First-principles data

Task: estimate the r2SCAN meta-GGA result for Pt hopping between interstitial positions in Mo2N (dimolybdenum nitride) in I4_1/amd.
Answer: QTAIM charge of Pt in the ground-state configuration -0.97 e, magnetic moment of Pt in the lowest-energy state 0 Bohr magnetons, relaxation volume Ω_rel of the lowest-energy state 21.9 Å^3, d_min(Pt-Mo) in the lowest-energy configuration 2.37 Å and d_min(Pt-N) in the lowest-energy configuration 2.83 Å

Task: estimate the r2SCAN on r2SCAN+rVV10 geometries result for a surface Pt atom (bonded to 9 Pt, and to Si of the adsorbate; 0.1 Å above the adsorbate-free surface's top heavy atom) beside reacted Si2H6 (split into 2 × SiH (on Pt) and 4 × H (on Pt)) on bare Pt(111) (coverage 0.94 per nm²) (remark: other products may be lower).
Answer: Bader atomic charge q(Pt) in the electronic ground state -0.51 e and Bader charge of Pt with the core hole (hole charge included) -0.38 e